DFT results

crystal; symmetry; case; theory; remark; enthalpy of formation [eV atom⁻¹]
SnPtSe₄; #12; 2D sheet, number of layers: 1; optB88-vdW; doubtful: it includes the strain energy of another functional's geometry; -0.28